Simulation summary

We ran rev-vdW-DF2 on a 6-atom Nb cluster on bare Si(100), with buckled dimers (p(2×2)) (lowest form found, unreacted with the surface) (remark: the same calculation in r2SCAN+rVV10 missed its lab check; an atom lies within the surface; rests on an intact structure that is metastable against reacting with the surface; the program warned about an electronic state; the flat form isn't level) and found that its per-atom atomization energy of the supported cluster, to free atoms and the bare surface is 6.69 eV. We ran PBEsol on a cluster of 3 niobium atoms on an octahedrally coordinated (1T) PtSe2 monolayer (minimum-energy configuration found, non-reacted with the surface) (remark: the same calculation in r2SCAN+rVV10 missed its lab check; rests on an intact structure that is metastable against reacting with the surface; the program warned about an electronic state) and found that its per-atom atomization energy of the supported cluster, to free atoms and the bare surface is 5.30 eV.